DFT results

According to r2SCAN molecular dynamics, one impact of a neutral 50 eV Ar atom on clean Si₀.₅Ge₀.₅(100) p(2x2) slab with tilted dimers (incident at 30° from the normal, on a line that passes 1.60 Å from Ge 1.5 Å below the top and 0.75 Å from Ge 2.9 Å below the top, slab at 0 K, at the moment of the greatest force on the projectile) (remark: one trajectory, not a mean) has a force experienced by the projectile of 71.7 eV/Å, a distance r from the incident particle to the nearest Ge atom of 1.43 Å, a depth of the projectile relative to the highest host atom (positive below, negative above) of 1.59 Å and a projectile kinetic energy Ek of 16.55 eV.
According to r2SCAN molecular dynamics, one impact of a neutral 75 eV Ar atom on fluorinated monoclinic HfO₂(1̄11) at a coverage of 18.3 F nm⁻² (at the instant of maximum force on the projectile, normal incidence onto a 0 K slab, aimed 0.1 Å from the highest Hf, flight line 0.54 Å from F (1.8 Å above the top) and 0.10 Å from Hf (at the top)) (remark: one trajectory, not a mean) has a force experienced by the projectile of 53.4 eV/Å, a distance r from the incident particle to the nearest F atom of 1.24 Å, a depth of the projectile relative to the highest host atom (positive below, negative above) of -2.63 Å and a projectile kinetic energy Ek of 45.13 eV.